Computed values

formula, case, functional, remark, "electron-impact ionization rate coefficient (Maxwellian electrons, kT = 2 eV) [m³/s]", "electron-impact ionization rate coefficient (Maxwellian electrons, kT = 3 eV) [m³/s]", "electron-impact ionization rate coefficient (Maxwellian electrons, kT = 5 eV) [m³/s]", "electron-impact ionization rate coefficient (Maxwellian electrons, kT = 10 eV) [m³/s]"
gaseous BiMe2, name: dimethylbismuth, binary-encounter-Bethe (BEB) theory on Hartree-Fock orbitals with an ωB97M-V threshold, not checked against measurements, 1e-15, 5.5e-15, 2.5e-14, 1e-13